DFT results

HfGa2Al in I4/mmm, on the lattice of TaGa2Al by WC => DOS near EF (about ±0.2 eV) 0.272 states/eV per atom, average vF 7.248 10⁵ m/s
χ-Co3W, (0001)-plane biaxial strain: -3% by LDA (VWN) => DOS near EF (about ±0.2 eV) 1.034 states/eV per atom, highest spin magnetic moment among all atomic sites 0.000 μ_B
AlCuNiNb in F-43m, #216, constrained to the ZrNiCuAl lattice by mBEEF => DOS near EF (about ±0.2 eV) 0.527 states/eV per atom, average vF 3.874 10⁵ m/s, highest spin magnetic moment among all atomic sites 0.001 μ_B
TaVCSe2 in P3m1, #156, (11-20)-plane biaxial strain: +1.5%, cell clamped out of plane by vdW-DF-C09 => DOS near EF (about ±0.2 eV) 0.236 states/eV per atom, strain energy Es 3.872 meV atom⁻¹, avg. in-plane stress (+ = tension) 2.579 GPa
SnHf2 in P6_3/mmc, #194 by LDA+SOC (remark: doubtful) => DOS near EF (about ±0.2 eV) 0.468 states/eV per atom
D019 Mg3Y by HSE => DOS near EF (about ±0.2 eV) 0.637 states/eV per atom
Cu2NiIr in P4mm, #99 by revTPSS => DOS near EF (about ±0.2 eV) 1.030 states/eV per atom, average vF 2.787 10⁵ m/s
ordered Mg1.5Zn0.5Au in Cmmm, #65 by AM05 => DOS near EF (about ±0.2 eV) 0.286 states/eV per atom
Ag3Zn in Pm-3m, #221 by LDA => DOS near EF (about ±0.2 eV) 0.276 states/eV per atom, average vF 12.22 10⁵ m/s
VZn in P21/m by LDA => DOS near EF (about ±0.2 eV) 0.914 states/eV per atom
Hf3SSe2Te3 in P3m1, -4.5% biaxial strain in the (0001) plane, other dimensions held by MN12-SX => DOS near EF (about ±0.2 eV) 0.171 states/eV per atom
SnGeSi in P-3m1, #164, [11-20]–[1-100] shear strain: +3.6% by GGA-PBEsol => DOS near EF (about ±0.2 eV) 0.068 states/eV per atom, strain energy Es 3.919 meV atom⁻¹, shear stress 1.335 GPa
D03 Fe3Si, uniaxially strained by -2.4% along [001], zero transverse strain by LDA (VWN) => DOS near EF (about ±0.2 eV) 1.008 states/eV per atom, average vF 1.928 10⁵ m/s, spin polarization near EF 16.63 %, highest spin magnetic moment among all atomic sites 2.450 μ_B; vs experimental value: unstrained Fe3Si (DO3, Fm-3m): ordered moment = 2.2 μB (for Fe, Fe [B] site, 8 Fe neighbours)
MoTa5 in P4/mmm, #123 by GGA-PBEsol => DOS near EF (about ±0.2 eV) 1.118 states/eV per atom, G_VRH 61.90 GPa, VRH Young's modulus 169.6 GPa, elastic tensor component C11 329.4 GPa, elastic tensor component C12 159.4 GPa, elastic tensor component C13 166.9 GPa
AgRb3Te in P6_3/m, #176, constrained to the Cs3AgTe lattice by HSE (remark: doubtful) => DOS near EF (about ±0.2 eV) 0.395 states/eV per atom
Ti4TaV3Mn2 in Amm2, +3% uniaxial strain along [100] by BEEF-vdW => DOS near EF (about ±0.2 eV) 1.558 states/eV per atom, strain energy Es 6.162 meV atom⁻¹, axial stress under uniaxial loading (tensile positive) 4.413 GPa
Zr2MoAu in Fm-3m, on the lattice of Ti2MoAu by GGA-PBEsol => DOS near EF (about ±0.2 eV) 0.666 states/eV per atom, average vF 4.662 10⁵ m/s
PdPtAg2 in P4/mmm, #123 by MS1 => DOS near EF (about ±0.2 eV) 0.569 states/eV per atom, average vF 5.991 10⁵ m/s
Cr3Si-type RhNb3, (001)-plane biaxial strain: -0.75% by WC => DOS near EF (about ±0.2 eV) 0.792 states/eV per atom
Zn5CuY in P4/mmm, #123 by r²SCAN => DOS near EF (about ±0.2 eV) 0.465 states/eV per atom
ordered Zr3In0.5Ga0.5 in Pm-3, #200 by HSE => DOS near EF (about ±0.2 eV) 0.905 states/eV per atom
LiMoOsAl in F-43m, +2.4% biaxial strain in the (001) plane by GGA-PBEsol => DOS near EF (about ±0.2 eV) 0.131 states/eV per atom, strain energy Es 12.89 meV atom⁻¹, avg. in-plane stress (+ = tension) 6.272 GPa
Sc2MoZn in P4/mmm by LDA => DOS near EF (about ±0.2 eV) 1.218 states/eV per atom, average vF 3.441 10⁵ m/s
VZr2C2N in I4/mmm, #139 by r²SCAN => DOS near EF (about ±0.2 eV) 0.355 states/eV per atom, spin polarization near EF 44.59 %, highest spin magnetic moment among all atomic sites 1.215 μ_B, direction-averaged Drude plasma frequency 4.337 eV, Drude plasma frequency for light polarized in the basal plane 3.702 eV, intraband plasma frequency ωp (E ∥ c) 5.387 eV
ZnCa4 in I4/m, #87, constrained to the Sr4Zn lattice by r2SCAN+SOC => DOS near EF (about ±0.2 eV) 0.916 states/eV per atom
GaNiW4C2 in P-6m2, #187 by HSE12s (remark: doubtful: the average over energy may be far from the value at the Fermi level itself, and can even change the other way) => DOS near EF (about ±0.2 eV) 0.442 states/eV per atom
RhVNb2 in P4/mmm, #123, (001)-plane biaxial strain: +4.5%, cell clamped out of plane by LDA => DOS near EF (about ±0.2 eV) 1.007 states/eV per atom, average vF 2.836 10⁵ m/s
La2SbTe in P4/mmm, #123 by HISS+SOC => DOS near EF (about ±0.2 eV) 0.326 states/eV per atom, average vF 8.252 10⁵ m/s
ZrTa5 in Cmmm, #65 by rMS-RPBEl => DOS near EF (about ±0.2 eV) 1.489 states/eV per atom
Rh2FeTa3 in P4/mmm, #123 by OFR2 => DOS near EF (about ±0.2 eV) 0.958 states/eV per atom
TaPdZn2 in P4/mmm by OFR2 => DOS near EF (about ±0.2 eV) 0.381 states/eV per atom, average vF 5.593 10⁵ m/s
MoHfZr in P3m1, #156 by r2SCAN+rVV10 => DOS near EF (about ±0.2 eV) 0.924 states/eV per atom